Simulation summary

* rhombohedral palladium platinum selenide Pd3PtSe8 [R-3]: r2SCAN ΔEf -0.3 eV/atom
* BeZn7Te8 [Amm2], Sb substituting for Te (site 3 of 4), 6.25% Sb: HSE06 calculated widest gap in the density of states around EF 1.968 eV, calculated highest occupied to lowest unoccupied eigenvalue gap 0.000 eV
* trigonal ordered Mg0.5Hg0.5Te [P3m1]: PBEsol hole effective mass mh* harmonically averaged over directions 0.131 m₀, VRH shear modulus G 12.09 GPa, Young's modulus E in the Hill approximation 32.86 GPa, single-crystal elastic constant C11 57.39 GPa, single-crystal elastic constant C12 33.55 GPa
* orthorhombic Ti2In intermetallic [Cmcm], Mg replacing In, 1 out of 12: PET-OMat-S (machine-learned potential) substitution energy E_sub 0.9 eV